DFT results

rutile-type ZrO2; r²SCAN; energy release (−ΔE) for reaction with water ice: 0.00 eV per molecule